{"compound": "V2Au3Zn", "space_group": "#123", "method": "DFT-PBEsol", "cell volume per atom [Å3/atom]": 15.2}